Simulation summary

DFT-HSE06 gives SrMgS2O8 (No. 148) a calculated bandgap of 8.22 eV.

DFT-HSE06 gives YBiCu2O4 (No. 187) (superlattice period 2 + 2) a calculated bandgap of 1.89 eV.

HSEsol predicts that MgZrIrGa (No. 216) has a calculated bandgap of 1.42 eV.

HISS gives BiInSe2 (No. 160) a calculated bandgap of 0.83 eV.